The etch step (*Si)2(*SiCl)Si• + CHF3(g) → (*Si)2(*SiCl)SiF + CHF2(g) (the dangling bond taking F from CHF3) on Si(100)-(2×1), with one Cl on each dimer atom (1.18 nm² cell) was studied in HSE06-D3(BJ)//r2SCAN+rVV10 with a ωB97M-V cluster correction (remark: not checked against measurements), where its binding energy of the reactant to the surface (negative if bound) equals -0.15 eV, its reaction energy ΔE<sub>r</sub> (free reactants → free products) equals -0.25 eV, its reaction energy from separated reactants to adsorbed products equals -0.36 eV and its desorption energy of the gas-phase product equals 0.11 eV.